{"formula": "ordered Ga0.75Al0.25N", "sg": "C2/m, monoclinic", "xc": "HSE06", "theoretical bandgap [eV]": 2.6, "measured": "Ga0.75Al0.25N (alloy, amorphous): optical gap = 4.1 eV (film, from transmission cutoff near 300 nm, UV-visible transmission)"}